Relaxed structures from a DFT study of O on P's site at the In core of the perfect 60° dislocation in InP (F-43m)

They can include metastable forms and reference structures, such as a clean host or a free molecule. Learned potentials proposed many of the starting structures, and made any amorphous part.

The defect in the dipole's cell (In288OP287, net moment 1 μB), relaxed in r2SCAN:
576
Lattice="19.6787 -20.5315 -0.9592 23.5939 20.5315 0.4259 0 0 16.707" pbc="T T T"
P 23.942 -3.831 -0.06
In 19.049 -2.97 -0.066
In 26.352 -2.964 -0.054
P 16.708 -3.879 0.039
P 21.717 -7.245 0.124
P 29.09 -7.169 0.138
In 24.122 -6.392 0.093
P 31.573 -3.543 0.083
P 21.508 -17.529 0.211
In 23.968 -16.651 0.204
P 24.135 -14.082 0.224
In 26.581 -13.246 0.23
P 26.642 -10.657 0.192
In 21.779 -9.806 0.2
In 29.076 -9.786 0.22
In 16.901 -6.419 0.207
In 31.513 -6.2 0.195
P 11.415 -0.626 0.237
In 16.791 -16.677 0.272
P 16.945 -14.122 0.335
In 19.341 -13.235 0.261
P 19.379 -10.678 0.26
In 14.607 -9.857 0.395
P 14.544 -7.325 0.407
In 34.187 -2.87 0.403
P 12.226 -10.735 0.529
In 12.058 -3.079 0.453
O 31.457 3.122 0.52
In 9.824 -6.612 0.641
P 42.12 -0.459 0.586
In 37.407 0.447 0.627
P 34.919 -0.383 0.708
P 7.409 -7.332 0.768
P 9.799 -4.124 0.801
P 37.981 2.964 0.772
In 33.383 4.018 0.78
In 5.351 -2.93 0.932
In 35.82 7.275 0.88
P 33.391 6.524 0.977
P 6.031 -0.443 1.141
In 1.303 0.47 1.107
In 31.016 10.684 1.109
In 8.565 0.391 1.164
P 9.209 2.905 1.194
In 28.674 7.323 1.199
P 28.628 9.851 1.223
In 11.792 3.614 1.28
P 11.771 6.263 1.258
P 26.313 6.431 1.328
In 14.185 7.219 1.325
P 14.205 9.837 1.26
In 16.642 10.682 1.33
In 23.882 10.697 1.319
P 16.722 13.266 1.329
In 26.344 14.151 1.302
P 16.857 2.961 1.448
In 26.469 3.892 1.403
P 19.114 6.395 1.391
In 21.518 7.256 1.383
P 21.484 9.818 1.35
P 23.949 13.253 1.35
In 19.169 14.101 1.37
P 19.393 16.663 1.433
P 26.54 16.7 1.395
In 21.851 17.551 1.439
P 14.919 -0.552 1.468
P 24.126 2.968 1.489
In 19.265 3.829 1.483
In 17.259 0.408 1.633
P 22.16 -0.455 1.724
P 29.442 -0.225 1.696
In 24.525 0.432 1.716
P 20.282 -3.842 2.042
In 22.664 -2.981 2.002
In 31.245 1.568 2.017
P 27.725 -3.718 2.067
In 15.497 -3.002 2.108
In 30.167 -2.748 2.099
P 25.397 -7.208 2.191
In 20.488 -6.393 2.205
In 27.82 -6.316 2.206
P 17.924 -17.567 2.346
In 20.346 -16.653 2.303
P 20.522 -14.094 2.343
In 22.94 -13.218 2.311
P 30.276 -10.711 2.319
P 22.999 -10.649 2.289
In 25.422 -9.79 2.272
P 18.109 -7.268 2.295
P 32.727 -7.145 2.303
In 15.799 -13.223 2.429
In 18.187 -9.815 2.351
P 15.804 -10.687 2.472
In 13.356 -6.481 2.508
In 35.199 -6.371 2.452
P 13.218 -3.96 2.518
P 35.378 -3.793 2.499
In 11.04 -9.919 2.636
In 37.895 -2.986 2.564
P 11.009 -7.41 2.709
P 38.527 -0.475 2.694
In 40.986 0.437 2.676
In 33.838 0.772 2.759
In 36.882 3.954 2.841
In 6.284 -6.439 2.874
In 8.771 -3.17 2.918
P 34.465 3.236 2.93
P 6.369 -3.905 3
P 37.001 6.472 2.957
In 32.25 7.341 3.104
P 2.436 -0.425 3.189
In 4.907 0.468 3.224
P 5.473 2.999 3.249
P 32.211 9.857 3.173
P 9.518 -0.727 3.283
In 7.985 3.804 3.278
P 8.102 6.391 3.282
P 29.881 6.45 3.252
In 10.567 7.197 3.333
In 27.449 10.72 3.316
In 13.002 10.76 3.333
In 13.554 0.263 3.432
P 13.136 2.847 3.391
In 29.876 3.931 3.365
P 15.45 6.377 3.43
In 25.11 7.286 3.418
P 17.86 9.817 3.424
P 25.068 9.835 3.401
In 20.28 10.672 3.44
P 27.482 13.258 3.376
In 22.778 14.117 3.446
P 27.571 2.992 3.53
In 15.553 3.789 3.505
P 22.734 6.4 3.476
In 17.873 7.24 3.47
P 20.361 13.237 3.454
P 23.004 16.673 3.518
In 25.426 17.591 3.495
P 20.521 2.973 3.59
In 22.902 3.846 3.563
In 28.07 0.482 3.738
P 18.54 -0.451 3.764
P 25.75 -0.473 3.837
In 20.913 0.429 3.779
P 23.934 -3.843 4.114
In 19.051 -2.968 4.11
In 26.344 -2.983 4.12
P 16.709 -3.874 4.216
P 21.712 -7.25 4.299
P 29.092 -7.166 4.311
In 24.118 -6.402 4.266
P 31.572 -3.532 4.256
P 21.509 -17.531 4.383
In 16.769 -16.676 4.427
In 23.968 -16.651 4.378
P 24.135 -14.082 4.398
In 19.336 -13.238 4.435
In 26.581 -13.246 4.404
P 19.376 -10.681 4.434
P 26.643 -10.656 4.367
In 21.776 -9.811 4.374
In 29.077 -9.784 4.391
In 16.906 -6.411 4.383
In 31.515 -6.194 4.36
P 11.416 -0.628 4.413
P 16.938 -14.122 4.506
In 14.622 -9.838 4.573
P 14.55 -7.31 4.585
In 12.059 -3.081 4.628
In 34.182 -2.849 4.569
P 12.242 -10.7 4.712
In 9.824 -6.615 4.816
P 42.122 -0.461 4.752
P 34.877 -0.34 4.794
In 37.383 0.458 4.759
P 7.41 -7.337 4.94
P 37.948 2.974 4.908
P 9.8 -4.127 4.976
In 5.353 -2.93 5.108
In 33.448 4.088 5.11
In 35.857 7.318 5.068
P 33.439 6.589 5.189
P 6.032 -0.443 5.316
In 8.566 0.392 5.34
In 1.304 0.468 5.279
In 31.018 10.677 5.279
P 9.21 2.906 5.37
P 31.105 3.213 5.427
P 11.772 6.264 5.434
In 28.67 7.321 5.351
P 14.207 9.837 5.435
P 28.626 9.851 5.383
In 11.794 3.615 5.457
P 26.307 6.43 5.506
In 14.187 7.219 5.502
P 21.486 9.817 5.528
In 16.644 10.682 5.506
In 23.883 10.697 5.495
P 16.724 13.266 5.501
P 23.95 13.253 5.527
In 19.171 14.1 5.545
In 26.345 14.15 5.477
P 14.919 -0.548 5.645
P 16.858 2.962 5.626
In 26.412 3.891 5.613
P 19.115 6.395 5.569
In 21.519 7.255 5.563
P 19.395 16.662 5.605
P 26.541 16.7 5.571
In 21.853 17.549 5.613
P 24.082 2.96 5.681
In 19.265 3.83 5.661
In 17.26 0.41 5.81
P 22.158 -0.46 5.901
P 29.308 -0.409 5.89
In 24.522 0.429 5.893
P 20.281 -3.845 6.218
P 27.678 -3.795 6.245
In 22.663 -2.985 6.177
In 15.499 -2.998 6.286
In 30.118 -2.878 6.29
In 31.393 0.86 6.304
In 25.411 -9.811 6.449
P 25.374 -7.237 6.368
In 20.488 -6.395 6.381
In 27.795 -6.371 6.385
P 17.913 -17.563 6.503
In 20.339 -16.657 6.47
P 20.517 -14.098 6.517
In 22.935 -13.227 6.487
P 22.989 -10.661 6.465
P 30.275 -10.71 6.492
In 18.189 -9.816 6.528
P 18.109 -7.27 6.471
P 32.727 -7.142 6.473
In 15.804 -13.228 6.609
P 15.806 -10.69 6.648
In 35.198 -6.367 6.619
In 13.362 -6.471 6.687
P 13.219 -3.951 6.697
P 35.383 -3.783 6.656
In 37.901 -2.978 6.734
In 11.05 -9.897 6.818
P 38.519 -0.463 6.832
In 40.983 0.44 6.835
P 11.015 -7.391 6.889
In 6.286 -6.441 7.048
In 34.039 0.681 7.012
In 36.949 3.927 7.04
In 8.773 -3.17 7.093
P 37.011 6.453 7.137
P 6.371 -3.906 7.176
P 34.559 3.163 7.166
In 32.257 7.389 7.294
P 2.436 -0.427 7.363
In 4.907 0.468 7.399
P 5.473 2.999 7.423
P 32.219 9.899 7.359
P 9.519 -0.726 7.459
In 7.985 3.805 7.453
In 29.887 4.093 7.475
P 8.101 6.391 7.457
P 29.859 6.593 7.462
In 10.566 7.198 7.508
In 27.451 10.717 7.487
In 13.002 10.761 7.506
P 27.484 13.257 7.55
In 13.555 0.265 7.609
P 13.139 2.849 7.569
P 15.452 6.378 7.607
In 17.876 7.239 7.649
In 25.113 7.29 7.6
P 17.862 9.816 7.6
P 25.069 9.837 7.579
In 20.283 10.671 7.618
P 20.363 13.237 7.631
In 22.78 14.116 7.624
P 27.633 3.02 7.688
In 15.557 3.79 7.685
P 22.735 6.401 7.657
P 23.005 16.673 7.694
In 25.427 17.588 7.671
P 20.508 2.971 7.775
In 22.883 3.847 7.759
P 18.539 -0.452 7.941
In 28.066 0.5 7.946
P 25.751 -0.468 8.017
In 20.912 0.427 7.956
P 23.931 -3.842 8.293
In 19.05 -2.969 8.286
In 26.342 -2.986 8.297
In 24.116 -6.403 8.444
P 16.709 -3.874 8.392
P 31.572 -3.56 8.441
P 26.64 -10.664 8.545
P 21.711 -7.25 8.477
P 29.088 -7.182 8.49
In 31.515 -6.216 8.543
P 21.505 -17.53 8.553
In 16.813 -16.674 8.613
In 23.965 -16.654 8.552
P 24.133 -14.085 8.575
In 26.58 -13.252 8.582
In 19.345 -13.235 8.613
P 19.378 -10.679 8.612
In 21.777 -9.811 8.552
In 29.075 -9.796 8.57
In 16.908 -6.412 8.559
P 11.415 -0.622 8.591
P 16.95 -14.12 8.686
In 14.625 -9.84 8.749
P 14.551 -7.311 8.761
In 12.06 -3.074 8.807
In 34.201 -2.893 8.75
P 12.246 -10.705 8.888
P 42.119 -0.456 8.917
In 9.826 -6.606 8.996
P 35.016 -0.423 9.036
In 37.479 0.44 8.96
P 7.411 -7.322 9.122
P 38.011 2.961 9.108
P 9.801 -4.118 9.156
In 35.86 7.312 9.241
In 5.352 -2.93 9.282
In 33.456 4.072 9.276
P 33.444 6.577 9.357
P 6.029 -0.442 9.493
In 8.563 0.391 9.516
In 1.303 0.469 9.45
P 9.208 2.906 9.547
P 31.101 3.2 9.496
In 31.018 10.695 9.464
In 11.792 3.615 9.633
P 11.771 6.264 9.61
In 28.65 7.379 9.565
P 14.205 9.837 9.61
P 28.617 9.897 9.579
P 19.119 6.397 9.749
P 26.31 6.429 9.686
In 14.186 7.219 9.677
In 21.524 7.256 9.745
P 21.489 9.818 9.708
In 16.642 10.683 9.678
In 23.888 10.696 9.678
P 16.721 13.268 9.671
P 23.951 13.253 9.706
In 19.169 14.103 9.718
In 26.349 14.144 9.656
P 26.542 16.696 9.748
P 14.92 -0.547 9.822
P 16.863 2.965 9.809
In 26.441 3.885 9.775
P 19.395 16.667 9.777
In 21.854 17.554 9.787
P 24.104 2.965 9.857
In 19.272 3.831 9.852
In 17.262 0.412 9.987
P 22.157 -0.459 10.079
P 29.317 -0.414 10.07
In 24.52 0.43 10.072
P 20.28 -3.844 10.395
P 27.677 -3.798 10.422
In 22.661 -2.984 10.356
In 31.427 0.85 10.378
P 25.372 -7.238 10.545
In 15.501 -2.997 10.463
In 30.117 -2.89 10.467
P 22.989 -10.66 10.643
In 25.411 -9.812 10.627
P 18.109 -7.27 10.648
In 20.487 -6.394 10.559
In 27.795 -6.375 10.562
P 17.941 -17.565 10.692
In 20.358 -16.654 10.653
P 20.521 -14.096 10.697
In 22.938 -13.226 10.665
P 30.274 -10.717 10.672
In 18.19 -9.816 10.706
P 32.726 -7.156 10.656
In 15.808 -13.228 10.786
P 15.809 -10.691 10.825
In 35.2 -6.39 10.802
P 35.391 -3.814 10.844
In 13.363 -6.471 10.864
P 13.221 -3.951 10.873
In 37.906 -2.99 10.914
In 11.052 -9.9 10.992
P 38.575 -0.486 11.036
In 41.021 0.438 11.024
P 11.016 -7.393 11.065
In 6.283 -6.431 11.228
In 34.06 0.672 11.159
In 36.967 3.925 11.21
In 8.771 -3.166 11.272
P 34.58 3.154 11.323
P 37.016 6.452 11.311
P 6.369 -3.898 11.354
P 2.428 -0.423 11.541
In 32.263 7.381 11.463
P 32.222 9.892 11.533
P 9.518 -0.724 11.637
In 4.901 0.467 11.576
P 5.468 2.998 11.6
In 7.981 3.801 11.63
In 29.921 4.064 11.585
P 8.1 6.388 11.635
P 29.871 6.57 11.629
P 13.135 2.849 11.746
In 10.565 7.193 11.686
In 27.449 10.724 11.692
In 13.001 10.751 11.685
P 27.482 13.262 11.739
In 13.554 0.265 11.785
P 15.45 6.38 11.784
P 22.744 6.4 11.839
In 17.873 7.244 11.824
In 25.123 7.281 11.784
P 17.859 9.822 11.776
P 25.071 9.832 11.762
In 20.28 10.676 11.793
P 20.359 13.243 11.807
In 22.777 14.122 11.8
In 25.426 17.59 11.847
P 27.657 3.018 11.86
In 15.552 3.791 11.861
P 23.001 16.679 11.871
P 20.542 2.979 11.96
In 22.931 3.847 11.953
P 18.542 -0.448 12.118
In 20.915 0.432 12.134
In 28.076 0.5 12.125
P 25.757 -0.466 12.189
P 23.931 -3.841 12.469
In 19.053 -2.966 12.464
In 26.342 -2.984 12.475
In 24.116 -6.401 12.622
P 16.712 -3.873 12.57
P 31.574 -3.562 12.616
P 21.509 -17.53 12.741
In 23.968 -16.653 12.734
P 26.641 -10.664 12.722
In 21.777 -9.81 12.73
In 29.076 -9.796 12.748
P 21.71 -7.249 12.654
P 29.088 -7.182 12.668
In 16.909 -6.411 12.737
In 31.515 -6.218 12.721
In 16.819 -16.674 12.791
P 24.134 -14.085 12.753
In 26.58 -13.251 12.76
In 19.344 -13.235 12.792
P 19.377 -10.678 12.791
P 11.415 -0.623 12.768
P 16.948 -14.12 12.866
In 14.625 -9.841 12.925
P 14.553 -7.312 12.938
In 34.206 -2.902 12.925
In 12.06 -3.076 12.983
P 12.247 -10.708 13.062
P 42.122 -0.456 13.119
In 37.489 0.437 13.131
In 9.826 -6.608 13.171
P 35.032 -0.437 13.187
P 7.409 -7.322 13.296
P 9.8 -4.121 13.331
P 38.019 2.957 13.282
In 33.474 4.056 13.423
In 35.859 7.308 13.413
In 5.35 -2.928 13.463
P 33.446 6.565 13.528
In 1.305 0.469 13.638
P 31.126 3.175 13.618
In 31.015 10.697 13.632
P 6.027 -0.441 13.671
In 8.562 0.391 13.694
P 9.206 2.906 13.725
In 11.79 3.614 13.811
P 11.77 6.263 13.789
In 28.684 7.326 13.756
P 14.204 9.836 13.791
P 28.63 9.856 13.763
In 26.344 14.153 13.837
P 19.115 6.398 13.922
P 26.329 6.421 13.87
In 14.184 7.218 13.856
In 21.519 7.259 13.917
P 21.484 9.821 13.882
In 16.642 10.681 13.86
In 23.882 10.7 13.852
P 16.721 13.265 13.859
P 23.948 13.256 13.881
In 19.168 14.102 13.9
P 26.538 16.703 13.927
P 14.92 -0.548 13.998
P 16.859 2.964 13.981
In 19.266 3.832 14.017
In 26.545 3.882 13.995
P 19.394 16.665 13.964
In 21.853 17.554 13.969
P 24.18 2.98 14.053
P 29.307 -0.414 14.249
In 17.261 0.411 14.164
In 24.53 0.438 14.246
P 22.166 -0.45 14.255
In 22.667 -2.977 14.534
In 31.442 0.821 14.491
P 20.285 -3.84 14.573
P 27.677 -3.794 14.599
In 15.5 -2.998 14.64
In 30.117 -2.883 14.638
P 25.373 -7.235 14.722
In 20.489 -6.391 14.738
In 27.794 -6.371 14.737
In 20.348 -16.656 14.836
In 22.937 -13.226 14.842
P 22.99 -10.66 14.82
In 25.411 -9.81 14.803
P 18.11 -7.269 14.826
P 32.726 -7.147 14.838
P 17.926 -17.564 14.882
P 20.52 -14.097 14.875
P 30.274 -10.711 14.852
In 18.188 -9.816 14.884
In 15.801 -13.23 14.966
P 15.805 -10.693 15.004
In 13.363 -6.471 15.04
In 35.199 -6.378 14.986
P 13.22 -3.952 15.05
P 35.384 -3.799 15.035
In 37.9 -2.982 15.097
In 11.056 -9.898 15.165
P 11.017 -7.393 15.241
P 38.533 -0.471 15.243
In 40.992 0.439 15.215
In 34.05 0.638 15.298
In 6.283 -6.439 15.406
In 8.77 -3.17 15.449
In 36.972 3.921 15.383
P 6.369 -3.904 15.532
P 34.594 3.118 15.461
P 37.007 6.446 15.488
In 32.263 7.409 15.619
P 2.434 -0.423 15.723
P 32.222 9.911 15.703
P 9.517 -0.727 15.814
In 4.905 0.469 15.756
P 5.472 2.999 15.781
In 7.984 3.804 15.809
In 30.129 3.993 15.823
P 8.101 6.391 15.814
P 29.91 6.507 15.829
P 13.135 2.847 15.922
In 10.566 7.197 15.865
In 25.115 7.287 15.949
P 25.069 9.836 15.933
In 27.452 10.717 15.857
In 13.001 10.758 15.864
P 27.482 13.256 15.911
In 13.554 0.263 15.962
In 15.552 3.789 16.036
P 15.449 6.378 15.961
P 22.738 6.401 16.008
In 17.872 7.241 16
P 17.859 9.818 15.955
In 20.279 10.674 15.97
P 20.359 13.239 15.986
In 22.776 14.12 15.977
P 23.002 16.676 16.05
In 25.424 17.593 16.027
P 20.525 2.974 16.122
P 27.803 3.037 16.099
In 22.907 3.846 16.101
P 18.541 -0.452 16.294
In 20.913 0.43 16.309
In 28.084 0.499 16.322
P 25.762 -0.45 16.365
